{"compound": "a-SiO₂ with an OH site density of 4.1 sites/nm²", "system": "MoO2Cl2 adsorbed on a full inhibitor layer of pivalic acid (bound by tBuCOOH + OH* → C5H9O2* + H2O; 2.8 per nm²), A = 1.45 nm², P = 10 Pa", "method": "transition-state theory on rev-vdW-DF2//r2SCAN+rVV10", "remark": "not checked against measurements; one patch of a glass that a learned potential made; the slab has a lower form; with estimated vibrations", "log10 θeq of the intact molecule at 400 °C, neglecting reactions": -10.0}